DFT results

A Zn atom (bonded to 3 O; to 4 O without the defect; 2.76 Å from the defect) at an O vacancy (charge +2; the missing O was bonded to 1 Ga and 3 Zn; nearest metals Zn at 1.8 Å, Ga at 2.0 Å, Zn at 2.8 Å, Zn at 2.8 Å and In at 3.5 Å) in amorphous InGaZnO4 of low density (5.24 g/cm³) was studied in LAK on r2SCAN geometries (remark: such values missed their lab check; a learned potential made the glass; includes a lasting rearrangement of the glass), where its quadrupole coupling C_Q of ⁶⁷Zn equals 58.8 MHz.
Within DFT (r2SCAN), a Zn atom (bonded to 4 O; 2.81 Å from the defect) at interstitial H (charge -1; as a hydroxyl; nearest metals Zn at 2.4 Å, In at 2.5 Å, Zn at 2.6 Å, In at 2.6 Å and Zn at 2.8 Å) in amorphous In-Zn mixed oxide with a molar In-to-Zn ratio of 1:3 (remark: such values missed their lab check; a learned potential made the glass; metals trap two of the electrons, and in HSE06 such forms are almost never as stable as charge +1; includes a lasting rearrangement of the glass; the sign means little, as η is near 1) is found to have a quadrupole coupling C_Q of ⁶⁷Zn of -20.8 MHz and a field-gradient asymmetry η of 0.93.